Crystal  Symmetry  Functional  Remark  Structural energy difference relative to the I41/amd form [meV per atom]
AuCu  #166  EAM (force field)  doubtful: it relaxed to a cell whose proportions differ from the given one's by over 8%  29.42
yttrium vanadate (YVO₄)  #63  HSE12  doubtful: it includes the strain energy of another functional's geometry  79.66